Compound & Space group & Case & Theory & Remark & Result \\
\hline
amorphous In-Ga-Zn oxide (In:Ga:Zn = 5:1:6) & - & In atom (with a share of the trapped electrons; neighbours O at 2.20, 2.20, 2.21 and 2.60 Å; nearest metal In at 3.06 Å; 1.67 Å from the defect) at an O vacancy (charge 0; the missing O was bonded to 2 In and 2 Zn; nearest metals In at 1.7 Å, Zn at 1.7 Å, In at 2.4 Å, Zn at 2.7 Å and Zn at 3.1 Å) & DFT (r2SCAN) & a learned potential made the glass & ns(defect) − ns(no defect) within the same atom's sphere 0.16 \\
polar o-HfO2 co-doped on the cation sublattice with Mg (3.12%) and W (3.12%) & - & stress-free, one quasi-random Hf30MgWO64 cell, uniform polarization reversal with oxygen crossing the cation planes, through Pbcm & DFT (r2SCAN) & the same calculation in r2SCAN+rVV10 missed its lab check; real films switch at far lower fields & intrinsic coercive field from the maximum slope of the switching path, forward 19.0 MV/cm; Ec,int from the path's maximum slope, backward direction 19.1 MV/cm \\
amorphous In-Ga-Zn-O (In:Ga:Zn = 2:3:1) & - & Ga atom (bonded to 5 O; 3.98 Å from the defect) at an O vacancy (charge +2; the missing O was bonded to 1 In, 1 Ga and 1 Zn; nearest metals Zn at 2.3 Å, In at 2.4 Å, Ga at 2.6 Å, In at 3.0 Å and In at 3.2 Å) & DFT (r2SCAN) & such values missed their lab check; a learned potential made the glass; includes a lasting rearrangement of the glass & ⁷¹Ga quadrupole coupling constant (C_Q) 9.3 MHz; electric field gradient asymmetry parameter 0.40 \\
cubic magnesium zinc selenide (MgZn7Se8) & F-43m & C-on-Se substitution, an ordered alloy, on the 16e site with 3 Zn + 1 Mg neighbours at a mean 2.47 Å & r2SCAN with HSE06 band edges & a charge may not be stable; a further charge may be stable & most positive thermodynamically stable charge state 2 e \\